Simulation summary

## Ir$_{3}$Y$_{5}$ (P4/ncc, no. 130)
LAK results
remark: doubtful: it includes the strain energy of another functional's geometry
formation energy: -0.9 eV atom⁻¹

## HfSiC2 (P3m1)
PBEsol results
formation energy: -0.1 eV atom⁻¹

## ZrCl$_{4}$ (P2/c, no. 13)
LDA results
formation energy: -2.2 eV atom⁻¹
experiment: formation enthalpy = -230 kcal/mol (298 K)

## Zn$_{2}$BeS$_{3}$ (P3m1, no. 156)
PBEsol results
formation energy: -0.9 eV atom⁻¹